1. Hf3InN in Cmcm: GGA-PBEsol formation energy -0.95 eV per atom
2. W2IrNi in P4/mmm: LDA formation energy -0.10 eV per atom
3. ZrTiNb2N2 in Pm: PET-OMat-S (machine-learned potential) volume per atom 14.0 Å^3/atom
4. NaAgGa2Te4 in I-4, -2.25% biaxial (001) strain at constant perpendicular cell length: PET-OMat-S (machine-learned potential) lowest optical-branch frequency at the BZ center (negative for an imaginary mode) 17.24 cm-1
5. Sr2Ca2Mg2Sb3As in Cm: MACE-MPA-0 (machine-learned potential) modulus of rigidity (Hill average) 22.18 GPa, Young's modulus (Voigt–Reuss–Hill average) 54.97 GPa, maximum zone-centre vibrational frequency of the computational cell 240.3 cm-1, Poisson's ratio (Voigt–Reuss–Hill average) 0.239, longitudinal sound velocity v_l (polycrystalline) 4.005 km s⁻¹, polycrystalline transverse sound velocity 2.344 km s⁻¹
6. LaInS2 in Pmma: HSE (remark: without LO-TO splitting) top zone-centre optical mode 221 cm-1
7. AlB3N4 in P-4m2, P = 3 GPa: r²SCAN volume per atom 6.9 Å^3/atom
8. Nb4InZnC2 in P-6m2: HSE calculated band-gap energy 0.00 eV